{"formula": "InAlPSb", "sg": "R3m", "case": "(11-20) surface, 4.3 Å film", "xc": "r2SCAN", "ionization energy [eV]": 5.55}